DFT results

Boltzmann equation in PET-MAD, on a structure that the potential relaxed and DFT didn't gives tin telluride (SnTe) (space group R3m, #160) (temperature: 300) a phonon mean free path at 50% cumulative lattice thermal conductivity at room temperature (BTE, machine-learning potential) of 4.4 nm, a MLIP lattice thermal conductivity in the a direction at room temperature from the phonon BTE of 2.09 W/(m·K), a κph,b (300 K, MLIP + BTE) of 2.09 W/(m·K) and a lattice thermal conductivity κL in the c direction at room temperature from the phonon BTE with a machine learning interatomic potential of 1.94 W/(m·K). When SnTe (Fm-3m) is measured, the thermal conductivity is 9.1 W/(m K) (300 K).

Boltzmann equation in PET-MAD, on a structure that the potential relaxed and DFT didn't predicts that LiO2H3 (space group C2/m) (temperature: 300) has a phonon mean free path at 50% cumulative lattice thermal conductivity at room temperature (BTE, machine-learning potential) of 9.2 nm.